First-principles data

| formula | space group | system | method | result | experiment |
|---|---|---|---|---|---|
| TaMoS4 | P-6m2 | V substituting for Mo, under +1% of biaxial strain in the (0001) plane, 1 in 4 | PBE+D3(BJ) | lattice constant a 3.260 Å; lattice constant c 11.91 Å; mean distance from the doped site to its 6 nearest neighbours 2.373 Å; change in volume per atom -0.551 % | - |
| Mg₆CuSb (magnesium copper antimonide) | Amm2 | point defect In(Mg) (next to 10 Mg and 2 Sb), 2.08% In-doped | r2SCAN | lattice constant a 4.980 Å; lattice constant b 6.150 Å; lattice constant c 11.08 Å; mean distance from the doped site to its 12 nearest neighbours 3.123 Å; change in volume per atom -0.310 % | - |
| ordered TiSi₀.₅Ge₀.₅ | P6̄m2 | - | PBEsol | lattice constant a 3.476 Å; lattice constant c 6.464 Å; density 4.823 g/cm³; mean distance to the nearest neighbour 2.566 Å; shortest distance between two atoms 2.555 Å | - |
| Li₄MgHg₂Ge (lithium magnesium mercury germanide) | R3m | point defect Pb(Hg) (8-fold site), substituted fraction x = 1/8 | PBEsol | lattice constant a 4.589 Å; lattice constant c 22.91 Å; mean distance from the doped site to its 8 nearest neighbours 2.905 Å; change in volume per atom 1.567 % | - |
| CdLiO₄P | C2 | at a (110) biaxial strain of +1.6% | PBE | lattice constant a 7.002 Å; lattice constant b 7.728 Å; lattice constant c 5.033 Å | - |
| CGeSi₂ | R3m | - | PBE | lattice constant a 3.459 Å; lattice constant c 17.95 Å; density 3.772 g/cm³; mean distance to the nearest neighbour 2.050 Å; shortest distance between two atoms 1.918 Å | - |
| TaWSi₄ (tantalum tungsten silicide) | - | thin film exposing the (010) face, approximately 8 Å in thickness, {001}-oriented with respect to the parent tetragonal axes | PBEsol | lattice constant a 4.566 Å; lattice constant b 4.569 Å; mean distance to the nearest neighbour 2.534 Å; height between the outermost atoms 6.376 Å | - |
| TiSnS₄ (titanium tin sulfide) | P3̄m1 | point defect As(S) (next to 3 Ti), -1.2% biaxial strain in the (0001) plane, 1/16 doping | PBE+D3(BJ) | lattice constant a 3.488 Å; lattice constant c 11.19 Å; mean distance from the doped site to its 3 nearest neighbours 2.579 Å; change in volume per atom -1.894 % | - |
| HfSn₃Se₈ (hafnium tin selenide) | P2/m | point defect Te(Se) (site 3 of 4), substituted fraction x = 1/16 | PBE+D3(BJ) | lattice constant a 6.057 Å; lattice constant b 3.820 Å; lattice constant c 13.36 Å; mean distance from the doped site to its 3 nearest neighbours 2.908 Å; change in volume per atom 1.354 % | - |
| hafnium carbide | P6₃/mmc | - | PBE | lattice constant a 3.860 Å; lattice constant c 4.645 Å | - |
| rock salt zinc oxide | Fm3̄m | point defect Al(Zn), substituted fraction x = 1/16 | PBE | lattice constant a 4.343 Å; mean distance from the doped site to its 6 nearest neighbours 1.981 Å; change in volume per atom 0.365 % | - |
| ordered Sn₀.₈Ge₀.₂Se₀.₂Te₀.₈ | Cm | point defect Bi(Sn) (site 4 of 4), substituted fraction x = 1/12 | PBEsol | lattice constant a 7.501 Å; lattice constant b 4.279 Å; lattice constant c 18.29 Å; mean distance from the doped site to its 6 nearest neighbours 3.155 Å; change in volume per atom 0.079 % | - |
| ordered SnS₀.₂Se₁.₈ | P3m1 | - | PBE+D3(BJ) | lattice constant a 3.824 Å; lattice constant c 29.93 Å | - |
| tetragonal lanthanum dicarbide | - | - | PBEsol | lattice constant a 3.889 Å; lattice constant c 6.529 Å; density 5.480 g/cm³; mean distance to the nearest neighbour 1.736 Å; shortest distance between two atoms 1.296 Å | a = 3.94, c = 6.572 Å (body-centred tetragonal), density 5290 kg/m³, or 5.29 g/cm³ (CaC2 type) |
| LuSc₂N₃ (lutetium scandium nitride) | P3̄m1 | - | PBEsol | lattice constant a 3.219 Å; lattice constant c 7.878 Å | - |
| TaWMoN3 | R3 | Nb substituting for W, under +0.75% of biaxial strain in the (0001) plane, 1 in 4 | PBE | lattice constant a 5.068 Å; lattice constant c 8.587 Å; mean distance from the doped site to its 6 nearest neighbours 2.231 Å; change in volume per atom 0.117 % | - |